Simulation summary

Ag3Cu2NiSn2 in Pmm2, -0.75% biaxial strain in the (001) plane by r²SCAN → lattice parameter along the a axis 4.468 Å, unit-cell parameter b 5.665 Å, length of lattice vector c 5.114 Å, crystal density 9.580 g/cm³, mean NN distance 2.706 Å, minimum first-shell coordination distance d_min of Cu 2.648 Å
SnCdSe2, sheet, +0.75% uniaxial strain along a shortest lattice vector by r²SCAN → lattice parameter along the a axis 4.057 Å, unit-cell parameter b 11.19 Å, mean NN distance 2.631 Å, thickness t measured between outermost atomic centres 3.361 Å, minimum first-shell coordination distance d_min of Se 2.604 Å, distance from selenium to the furthest atom in its first coordination sphere 2.828 Å